We ran MACE-MPA-0 (machine-learned potential) on Ba2BiSb3 in C2/m (remark: doubtful) and found that its Debye temperature derived from elastic moduli is 95.97 K.
When BaPt3As in Cmcm is calculated with DFT (PBEsol), the Debye temperature derived from elastic moduli is 210.5 K.
We ran MACE-MPA-0 (machine-learned potential) on CaMg2Tl4Al2 in C2/m and found that its Debye temperature derived from elastic moduli is 116.8 K.
We ran DFT (PBEsol) on Pt5Ag in Cmmm and found that its Debye temperature derived from elastic moduli is 264.9 K.